According to HSE06 ΔSCF on r2SCAN+rVV10 geometries, a surface Ge atom (bonded to H and 2 Si, and to F of the adsorbate; level with the adsorbate-free surface's top heavy atom) beside reacted XeF2 (split into Xe (with no bond to the surface), F (on Si) and F (on Ge)) on (100)-oriented Si0.5Ge0.5 in the 2×1 dimer reconstruction with one chemisorbed H at every dimer atom (surface coverage 0.82 nm⁻²) (remark: its lab check passed, but had no case like this; one random arrangement of the alloy; a 3p hole stands in for the 3d one; other products may be lower) has a core-level Ge 3d5/2 binding energy (from the vacuum level of the adsorbate-free surface, calibrated to one measured line) of 34.75 eV and a core-level Ge 3d5/2 binding-energy shift (relative to the substrate's own line) of 1.06 eV.
At the PBEsol ΔSCF on r2SCAN+rVV10 geometries level, a surface Ge atom (bonded to 3 Ge, and to Mo of the adsorbate; 0.5 Å below the adsorbate-free surface's top heavy atom) beside intact adsorbed MoO2Cl2 on bare Ge(100), with buckled dimers (p(2×2)) (coverage 0.78 per nm²) (remark: its lab check passed, but had no case like this; a 3p hole stands in for the 3d one) shows a core-level Ge 3d5/2 binding energy (from the vacuum level of the adsorbate-free surface, calibrated to one measured line) of 33.67 eV and a core-level Ge 3d5/2 binding-energy shift (relative to the substrate's own line) of -0.15 eV.
At the r2SCAN ΔSCF on r2SCAN+rVV10 geometries level, a Ge atom (bonded to 4 F, and to O of the surface) of intact adsorbed GeF4 on α-cristobalite SiO2(101) with 4.9 Q³ silanols/nm² (surface coverage 0.61 nm⁻²) (remark: its lab check passed, but had no case like this; a 3p hole stands in for the 3d one; at best metastable, as a reacted form is lower) shows a core-level Ge 3d5/2 binding energy (from the vacuum level of the adsorbate-free surface, calibrated to one measured line) of 39.30 eV.